Calculated properties

Compound; Case; Method; Remark; Lattice thermal conductivity at 300 K (free paths limited by boundaries to 20 nm) [W/(m K)]; Lattice thermal conductivity at 300 K (free paths limited by boundaries to 100 nm) [W/(m K)]; Lattice thermal conductivity at 300 K (free paths limited by boundaries to 1000 nm) [W/(m K)]
4H-SiC; Rh_Si, 4H, hex. Si site, net charge +1, 1E+20 defects/cc, excl. free-carrier scattering, orientation avg.; HSE06 (partly with r2SCAN force constants) + T-matrix and Boltzmann transport; "the same calculation in r2SCAN missed its lab check on dopants that give free carriers; the defect's scattering is probably a little low; from a small supercell, whose images affect the defect strongly"; 26.1; 56.0; 92.6